Q: What does LAK on r2SCAN geometries give for an H on metal at an O vacancy holding one H (charge +1) in a-Ga-Zn-O (cation ratio Ga:Zn = 1:5) (remark: such values missed their lab check, which had only other elements; a learned potential made the glass; some sites include a lasting rearrangement of the glass)?
A: The size of the quadrupole coupling C_Q of ²H, mean over the 4 sites where it's bonded to 3 Zn is 0.045 MHz.